Calculated properties

one K atom on suspended single-layer 1H-MoTe2 with one O substituting for Te on the upper side, adsorption minimum, atom coming from beneath the sheet by r2SCAN+rVV10 => atoms-in-molecules (AIM) charge on K 0.88 e, Hirshfeld spin moment of K 0.00 μB, N↑ − N↓ 1 μB, minimum K–Te distance 3.39 angstrom
K interstitial in a-Al2O3, defect charge +1, ensemble average over cells by DFT (r2SCAN) (remark: a learned potential made the glass) => Bader charge of K in the initial state of the migration 0.83 e, net spin moment at the initial site of the migration path 0 μB, shortest interatomic distance to K in the initial state of migration 2.54 angstrom, lattice strain energy of the amorphous network before the migration jump 0.67 eV
one K atom on free-standing graphene with a divacancy whose 4 rim atoms are replaced by O, where it lands by r2SCAN+rVV10 => atoms-in-molecules (AIM) charge on K 0.92 e, minimum K–O distance 2.63 angstrom
K interstitial in a-WO3, defect charge +1, energetically preferred site of each cell, arithmetic mean over cells by DFT (r2SCAN) (remark: a learned potential made the glass) => atoms-in-molecules (AIM) charge on K 0.94 e, N↑ − N↓ 0 μB